Simulation summary

We ran r²SCAN on CaNiAl (Pbcm) and found that its absorption of a small sphere in water (400 to 700 nm) is 21 μm²/μm³ and its absorption of a small sphere in water (700 to 1350 nm) is 5.5 μm²/μm³.

When CaAuSn (Imm2, no. 44) is calculated with r²SCAN, the absorption of a small sphere in water (400 to 700 nm) is 14 μm²/μm³ and the absorption of a small sphere in water (700 to 1350 nm) is 4.8 μm²/μm³.

We ran r²SCAN on ScRuSn4 (I4/mcm, no. 140) and found that its absorption of a small sphere in water (400 to 700 nm) is 11 μm²/μm³ and its absorption of a small sphere in water (700 to 1350 nm) is 4.2 μm²/μm³.

When Ag4Zn2Ga5 (C2/m) is calculated with r²SCAN, the absorption of a small sphere in water (400 to 700 nm) is 7.0 μm²/μm³ and the absorption of a small sphere in water (700 to 1350 nm) is 1.9 μm²/μm³.

We ran r²SCAN on CaZn2Ga6 (P4/mmm, no. 123) and found that its absorption of a small sphere in water (400 to 700 nm) is 5.6 μm²/μm³ and its absorption of a small sphere in water (700 to 1350 nm) is 1.8 μm²/μm³.

We ran r²SCAN on Mg6IrPt2 (P-3m1, no. 164) and found that its absorption of a small sphere in water (400 to 700 nm) is 20 μm²/μm³ and its absorption of a small sphere in water (700 to 1350 nm) is 4.4 μm²/μm³.

When Sc3ZnN (Imma) is calculated with r²SCAN, the absorption of a small sphere in water (400 to 700 nm) is 15 μm²/μm³ and the absorption of a small sphere in water (700 to 1350 nm) is 5.0 μm²/μm³.

We ran r²SCAN on ThSiH (Cmcm, no. 63) and found that its absorption of a small sphere in water (400 to 700 nm) is 17 μm²/μm³ and its absorption of a small sphere in water (700 to 1350 nm) is 5.7 μm²/μm³.

When CuAuAl4 (P4/mmm, no. 123) is calculated with r²SCAN, the absorption of a small sphere in water (400 to 700 nm) is 16 μm²/μm³ and the absorption of a small sphere in water (700 to 1350 nm) is 4.8 μm²/μm³.

We ran r²SCAN on YPd4In2Al (R-3m, no. 166) and found that its absorption of a small sphere in water (400 to 700 nm) is 27 μm²/μm³ and its absorption of a small sphere in water (700 to 1350 nm) is 4.6 μm²/μm³.

We ran r²SCAN on Sm3Os (Pnma, no. 62) and found that its absorption of a small sphere in water (400 to 700 nm) is 13 μm²/μm³ and its absorption of a small sphere in water (700 to 1350 nm) is 5.3 μm²/μm³.

When TiNbRu2 (P4/mmm, no. 123) is calculated with r²SCAN, the absorption of a small sphere in water (400 to 700 nm) is 7.0 μm²/μm³ and the absorption of a small sphere in water (700 to 1350 nm) is 4.1 μm²/μm³.

We ran r²SCAN on Y3Ni8In (R3m, no. 160) and found that its absorption of a small sphere in water (400 to 700 nm) is 17 μm²/μm³ and its absorption of a small sphere in water (700 to 1350 nm) is 4.4 μm²/μm³.

When LaAu2As2 (Cmcm) is calculated with r²SCAN, the absorption of a small sphere in water (400 to 700 nm) is 16 μm²/μm³ and the absorption of a small sphere in water (700 to 1350 nm) is 6.0 μm²/μm³.

We ran r²SCAN on YZr2Rh (P4mm, no. 99) and found that its absorption of a small sphere in water (400 to 700 nm) is 17 μm²/μm³ and its absorption of a small sphere in water (700 to 1350 nm) is 4.3 μm²/μm³.

When RbCdIn6 (P4/mmm, no. 123) is calculated with r²SCAN, the absorption of a small sphere in water (400 to 700 nm) is 15 μm²/μm³ and the absorption of a small sphere in water (700 to 1350 nm) is 3.4 μm²/μm³.